Simulation summary

According to transition-state theory on r2SCAN+rVV10, the reaction MoCp2H2 → C10H11Mo* + H* (by C-H scission; MoCp2H2 = bis(cyclopentadienyl)dihydridomolybdenum) at a full inhibitor layer of acetic acid (bound by AcOH → C2H3O2* + ½ H2; 7.4 per nm²), less one molecule per cell, on bare tungsten(110) (1.48 nm² surface unit cell, gas-phase pressure of 10 Pa) (remark: not checked against measurements; a higher saddle may lie on the way; with estimated vibrations) has a Arrhenius activation energy of the reaction from the adsorbed state (250 °C) of 3.16 eV, a log10 of the prefactor of the reaction from the adsorbed state in s⁻¹ (250 °C) of 12.2, a log10 of the rate constant of the reaction from the adsorbed state in s⁻¹ (250 °C) of -18.2 and a log10 of the reaction probability per collision (250 °C) of -32.1.
According to r2SCAN ΔSCF on r2SCAN+rVV10 geometries, an F atom (bonded to Ru of the surface; F-surface Ru 2.10 Å) of reacted ClF3 (split into ClF2 (on Ru) and F (on Ru)) on Ru(0001) with 1 ML of H in fcc sites (surface concentration Γ = 0.99 nm⁻²) (remark: not checked against measurements; other products may be lower) has a core-level F 1s binding-energy shift (relative to F bonded to Cl in gaseous ClF3, the mean over its unlike such atoms, after adding the adsorbate-free surface's work function) of -5.67 eV, an initial-state part of the F 1s shift (relative to F bonded to Cl in gaseous ClF3, the mean over its unlike such atoms, after adding the adsorbate-free surface's work function) of -2.26 eV and a final-state (screening) part of the F 1s shift (relative to F bonded to Cl in gaseous ClF3, the mean over its unlike such atoms, after adding the adsorbate-free surface's work function) of -3.41 eV.
According to ωB97X-D3(BJ), the reactant complex of the gas-phase reaction Ru(C2H5)Cp(CO)2 + SiF(OSiH3)3 → RuCpF(CO)2 + Si(OSiH3)3(CH2CH3) (singlet; second reactant: a molecular model of a fluoride; surface modeled: silica) has an entropy at 298 K and 1 bar relative to the separated reactants of -193.6 J/(mol K) and a total Hirshfeld charge on the first reactant's atoms of 0.03 e.
According to rev-vdW-DF2 on r2SCAN+rVV10 geometries, the reaction Hf-O + NH3 → Hf-NH2 + H-O of one molecule with one Hf-O bond in a-HfSiO₄ (for one 2.11 Å bond chosen as representative, with 6 O around the Hf under attack and 1 Si plus 2 Hf around the leaving O, at 92° and 135° to the bond) (remark: not checked against measurements; a learned potential made the glass; the search is unsure in glasses with a metal) has an energy of the molecule beside the bond before it reacts (relative to the free gas and the empty glass) of -0.24 eV.